DFT results

We ran r²SCAN+U on NiGa2O4 (#11) and found that its bulk modulus B is 190 GPa. When In2Ru2O7 (Fd-3m) is calculated with r²SCAN, the bulk modulus B is 211 GPa. We ran r²SCAN on Ta3Mo (#225) and found that its bulk modulus B is 219 GPa. When Li7BiGa4O12 (#31) is calculated with r²SCAN+rVV10, the bulk modulus B is 91 GPa. When LiPtAl2 (#225) is calculated with r²SCAN, the bulk modulus B is 137 GPa. When BaCu2Al (#166) is calculated with r²SCAN, the bulk modulus B is 54 GPa. When Sr2Ca3Si2N6 (C2/c) is calculated with r²SCAN, the bulk modulus B is 100 GPa. When NaAlGeSe4 (I222) is calculated with r²SCAN+rVV10, the bulk modulus B is 23 GPa.